DFT results

## Mo2Ta2Se5S3, atomically thin sheet
PET-OMat-S (machine-learned potential) results
mixing enthalpy ΔH_mix with respect to Mo4Se5S3 and Ta4Se5S3 in the same 2D structure: 4.952 meV per atom